DFT results

Task: estimate the r2SCAN-D4//ωB97X-D3(BJ) result for the gas-phase electron–NbO2Br collision process yielding the NbO2⁺ fragment ion, a neutral Br atom and 2 free electrons (remark: not checked against measurements).
Answer: thermochemical threshold Eth(0 K) 12.01 eV

Q: What does CCSD(T)//ωB97X-D3(BJ) give for the gas-phase dissociative ionization e⁻ + CrO2Me2 → CrO2Me + CH3⁺ + 2 e⁻ (remark: not checked against measurements; some of this molecule's thresholds have a large triples correction)?
A: The thermochemical threshold Eth(0 K) is 12.39 eV.

Task: estimate the PBE0-D3(BJ)//ωB97X-D3(BJ) result for the gas-phase ion-pair formation e⁻ + Ga(EtCp)Me → GaMe⁺ + EtCp⁻ + e⁻ (remark: not checked against measurements).
Answer: thermochemical threshold Eth(0 K) 7.35 eV

Q: What does B2GP-PLYP-D3(BJ)//ωB97X-D3(BJ) give for the gas-phase dissociative ionization e⁻ + nacnac → CH3NC(CH3)CHC(CH3)NCH2 + H⁺ + 2 e⁻ (parent molecule: the neutral radical of the N,N'-dimethyl-2,4-pentanediiminato ligand) (remark: not checked against measurements; spin-contaminated)?
A: The thermochemical threshold Eth(0 K) is 15.45 eV.

Task: estimate the ωB97M-V//ωB97X-D3(BJ) result for the gas-phase ion-pair formation e⁻ + HfCl3(Me-amd) → HfCl2(Me-amd)⁺ + Cl⁻ + e⁻ (Me-amd: N,N'-dimethylacetamidinato) (remark: not checked against measurements).
Answer: thermochemical threshold Eth(0 K) 7.07 eV

Q: What does CCSD(T)//ωB97X-D3(BJ) give for the gas-phase dissociative electron attachment e⁻ + ZrMe3 → ZrMe2⁻ + CH3 (remark: not checked against measurements)?
A: The thermochemical threshold Eth(0 K) is 2.33 eV.

Q: What does B2GP-PLYP-D3(BJ)//ωB97X-D3(BJ) give for the loss of F⁻ from RuOF on gas-phase electron attachment to leave neutral RuO (remark: not checked against measurements; a ground state's spin is unsure; spin-contaminated)?
A: The thermochemical threshold Eth(0 K) is 1.31 eV.

Task: estimate the PBE0-D3(BJ)//ωB97X-D3(BJ) result for the gas-phase dissociative electron attachment e⁻ + SH(NEt2) → S(NEt2) + H⁻ (remark: not checked against measurements).
Answer: thermochemical threshold Eth(0 K) 2.18 eV

Task: estimate the ωB97M-V//ωB97X-D3(BJ) result for the gas-phase dissociative ionization e⁻ + CClBr2 → CBr2⁺ + Cl + 2 e⁻ (remark: not checked against measurements).
Answer: thermochemical threshold Eth(0 K) 11.77 eV

Task: estimate the r2SCAN-D4//ωB97X-D3(BJ) result for the gas-phase dissociative ionization e⁻ + SiHEt3 → SiHEt2⁺ + C2H5 + 2 e⁻ (remark: not checked against measurements).
Answer: thermochemical threshold Eth(0 K) 9.94 eV

Task: estimate the ωB97M-V//ωB97X-D3(BJ) result for the gas-phase dissociative electron attachment e⁻ + IrCp(N2) → Ir(N2) + Cp⁻ (remark: not checked against measurements).
Answer: thermochemical threshold Eth(0 K) 1.68 eV

Task: estimate the B2GP-PLYP-D3(BJ)//ωB97X-D3(BJ) result for the appearance of H⁺ from gaseous InHFCl under electron impact (co-products: InFCl + 2 e⁻) (remark: not checked against measurements).
Answer: thermochemical threshold Eth(0 K) 16.35 eV